Computed values

| Formula | Symmetry | System | Theory | Remark | Isotropic ¹¹⁹Sn hyperfine coupling a [MHz] | Axial ¹¹⁹Sn hyperfine coupling b (A∥ = a + 2b) [MHz] |
|---|---|---|---|---|---|---|
| rutile tin(IV) oxide | P42/mnm | Zn–F defect pair (Zn_{Sn}–F_{O}), charge 0, spin 1/2, about Cs symmetry, nucleus: Sn with 6 O at 2.03 to 2.09 Å, 4.8 Å from the atom with the most spin, mean of 2 alike | HSE06 | the isotropic part lacks core polarization | 13.1 | -1.01 |